| Formula | Space group | System | Method | Remark | E_vac − EF [eV] | expt. |
|---|---|---|---|---|---|---|
| Co (cobalt) | #225 | (2 4 3)-oriented surface, non-reconstructed, misoriented from the (111) plane | PBEsol | not checked against measurements | 4.67 | Co (fcc, Fm-3m): work function 5 eV |